Ta3Cr2 (I4/mmm); PET-OMat-S (machine-learned potential); volume per atom: 15.5 Å³ per atom
KLiSe (P4/nmm, No. 129); HSE; computed VBM–CBM gap: 3.58 eV
Al3Co2Cu2 (I4/mmm), at 3 GPa; GGA-PBEsol; volume per atom: 12.0 Å³ per atom
Sr3Fe3Si2NbO14 (P321), spins parallel; r²SCAN; volume per atom: 13.4 Å³ per atom
Al$_{5}$InSb$_{2}$As$_{4}$ (P3m1, No. 156); revTPSS; computed VBM–CBM gap: 0.72 eV
Mo$_{4}$VN$_{4}$ (I4/m, No. 87); GGA-PBEsol; average DOS within approximately ±0.2 eV of the Fermi level: 0.450 states/eV per atom
C16H24Cl2N2O4 (P-1), -2% biaxial strain in the (001) plane; HISS; computed direct band gap: 2.962 eV
SrSiCl$_{6}$ (Fm$\bar{3}$m, No. 225), using the BaSiCl$_{6}$ cell parameters; GGA-PBEsol; computed VBM–CBM gap: 2.39 eV
C$_{6}$H$_{4}$BrNO$_{3}$ (P2$_{1}$/c, No. 14), at 1 GPa; r²SCAN+D3(BJ); m$_{h}$* (harmonic average over directions): 1.268 m_e
Ru$_{4}$AuGa$_{5}$ (P4/mmm, No. 123); GGA-PBEsol; bulk elastic modulus: 200 GPa
Al$_{5}$PSb$_{4}$ (I$\bar{4}$, No. 82), at 3 GPa; GGA-PBEsol; m$_{h}$* (harmonic average over directions): 0.234 m_e
SrAu$_{4}$Sb$_{4}$ (I4/m, No. 87); PET-MAD-S 1.6 (machine-learned potential); elastic constant C$_{11}$: 78.42 GPa; elastic constant C$_{12}$: 40.67 GPa; elastic constant C$_{13}$: 35.47 GPa; elastic constant C$_{33}$: 98.40 GPa; elastic constant C$_{44}$: 8.73 GPa
Pb7SnS8 (Fm-3m); MACE-MPA-0 (machine-learned potential); ΔE$_{f}$: -0.52 eV/atom
KAuCdS$_{2}$ (P2/c, No. 13), +1% [100] uniaxial strain, lateral dimensions fixed; HSE; computed VBM–CBM gap: 2.99 eV
VNO$_{2}$F$_{6}$ (Cmmm, No. 65), at 0.5 GPa; DFT-LDA (remark: doubtful: it relaxed to a cell whose proportions differ from the given one's by over 8%); volume per atom: 10.3 Å³ per atom
Ti$_{4}$Mo$_{3}$ (R$\bar{3}$m, No. 166); GGA-PBEsol; bulk elastic modulus: 176 GPa